First-principles data

compound	space group	case	functional	result
In6N2P3As	P3m1	-	SG4	calculated E_gap (HOMO-LUMO) 0.000 eV
ordered GaSe0.5S0.5	-	neutral S-on-Ga antisite defect (next to 1 Ga, 2 S and 1 Se) in a sheet, supercell size: 32 atoms	HISS	calculated E_gap (HOMO-LUMO) 1.719 eV; net magnetic moment of the simulation cell (spin only) 1 Bohr magnetons; highest spin moment of any atom 0.479 Bohr magnetons
Hg10SSeTe8	P1, no. 1	neutral missing Te atom (site 3 of 8), supercell size: 40 atoms	HSEsol	calculated E_gap (HOMO-LUMO) 0.061 eV
Sn2ZrS3Se3	P3m1, no. 156	P atom occupying a S lattice site (site 3 of 3), 1/12 substitution	DD-RSH-CAM	calculated E_gap (HOMO-LUMO) 0.451 eV; net magnetic moment of the simulation cell (spin only) 1 Bohr magnetons; highest spin moment of any atom 0.435 Bohr magnetons
Sn3Ge8Si	Pmm2, no. 25	-	HSE06	calculated E_gap (HOMO-LUMO) 0.022 eV
CuK6Si2O8	P-1, no. 2	S atom occupying an O lattice site (site 3 of 4), 12.5% S-doped	TASK	calculated E_gap (HOMO-LUMO) 1.084 eV
CuBa2TeO6	C2/m, no. 12	neutral missing Te atom (site 1 of 2), supercell size: 40 atoms	r²SCAN	calculated E_gap (HOMO-LUMO) 0.129 eV
AlYN2	Pna21, no. 33	Pb atom occupying an Y lattice site, 1/8 substitution	DD-r2SCANH	calculated E_gap (HOMO-LUMO) 1.450 eV; net magnetic moment of the simulation cell (spin only) 1 Bohr magnetons; highest spin moment of any atom 0.273 Bohr magnetons